formula; symmetry; system; theory; remark; energy relative to the most stable step site [eV]
W (tungsten); Im-3m, #229; adsorbed atomic H on the (110) surface, bulk-terminated stepped (5 4 -1) surface, step edge along [1-11], terrace width 11.6 Å, one H per 8.2 Å of step length, step site coordinated to 2 W at the foot of the step and 1 W on the terrace; PBEsol; "not checked against measurements; on a coarse k-mesh; may be a saddle"; 0.40
Ru; P63/mmc; adsorbed atomic I on the (0001) surface, unreconstructed, with the B step (close-packed, with a triangular microfacet), on the vicinal (01-19) surface with terraces 10.5 Å wide on average, between A and B steps in turn, one I per 8.1 Å of step, with I at the step, bonded to 2 Ru of the step's edge, 2 Ru of the terrace and 1 Ru of the step's foot; PBEsol; "not checked against measurements; on a coarse k-mesh; may be a saddle"; 0.31